At the ωB97M-V//ωB97X-D3(BJ) level, gaseous SnCpMe2 (name: (cyclopentadienyl)dimethyltin) (remark: not checked against measurements) shows an adiabatic electron affinity (the anion is rearranged) of 2.10 eV.

According to ωB97M-V//ωB97X-D3(BJ), gaseous HfCpF3 (name: (cyclopentadienyl)trifluorohafnium) (remark: not checked against measurements; the ion is at best metastable; a dipole-bound anion wouldn't show in this basis) has an adiabatic electron affinity of -0.15 eV.

At the PBE0-D3(BJ)//ωB97X-D3(BJ) level, gaseous NbOF (name: fluorooxoniobium) (remark: not checked against measurements; a ground state's spin is unsure) shows an adiabatic electron affinity of 1.44 eV and an anion vertical detachment energy of 1.67 eV.

At the PBE0-D3(BJ)//ωB97X-D3(BJ) level, gaseous ZrCp(NMe2) (name: (cyclopentadienyl)(dimethylamido)zirconium) (remark: not checked against measurements; a ground state's spin is unsure) shows an adiabatic electron affinity of 0.36 eV and an anion vertical detachment energy of 0.37 eV.